Calculated properties

TiSn2S6 in P-3m1, +2.4% biaxial strain in the (0001) plane, other dimensions held | DFT (LDA) | direction-averaged hole mass mh (harmonic mean) 0.846 m₀
Tl2Y2S3O in Pm, no. 6, (001) in-plane biaxial strain of -1% | DFT-PBE | direction-averaged hole mass mh (harmonic mean) 0.434 m₀ | strain energy 1.739 meV atom⁻¹ | mean in-plane stress (negative in compression) -1.112 GPa